formula & symmetry & functional & remark & result \\
\hline
MgNiO3 & R-3 & r2SCAN & - & net moment 0.00 μB/atom \\
AuInHfF$_{6}$ & #14 & r2SCAN & - & energy of formation -3.07 eV/atom \\
BaLaCuF7 & P-1 & r2SCAN & the magnetic order is undecided & net moment 0.00 μB/atom \\
Sr3Nb2As4 & Pmc21 & r2SCAN & - & energy of formation -1.02 eV/atom \\
K$_{4}$LiSn$_{2}$N$_{3}$ & #92 & r2SCAN & - & density 2.51 g/cm³; energy above competing phases 36 meV/atom; cohesive energy 2.84 eV/atom \\
Bi$_{4}$IrO$_{9}$ & #167 & HSE06 & - & computed band gap 1.30 eV \\
MgTe(20$\bar{2}$3) & #181 & r²SCAN+rVV10 & - & surface energy 0.44 J/m2 \\
ScZrMn$_{3}$Co & #36 & PBEsol+DMFT at 600 K with a fixed double counting, paramagnetic & - & paramagnet's gap by DMFT 0.0 eV; mass enhancement by DMFT 3.06; electronic heat capacity coefficient γ by DMFT, per formula unit 79.2 mJ/(mol K²); instantaneous local moment by DMFT 2.73 μB; lasting local moment by DMFT 1.91 μB \\
Cu$_{2}$MgO$_{3}$ & #59 & r²SCAN+U & - & density 5.57 g/cm³; energy above competing phases 19 meV/atom \\
Y$_{2}$MgAl$_{4}$TiO$_{12}$ & #6 & r2SCAN & - & shear modulus 114 GPa; Young's modulus 290 GPa \\
Mn$_{2}$VS$_{3}$ & #57 & r²SCAN+rVV10 & - & density 4.35 g/cm³; energy above competing phases 3 meV/atom; cohesive energy 4.69 eV/atom \\
Fe$_{3}$Zn$_{3}$As$_{4}$ & #59 & r²SCAN+rVV10 & - & density 5.95 g/cm³; energy above competing phases 86 meV/atom; cohesive energy 3.28 eV/atom \\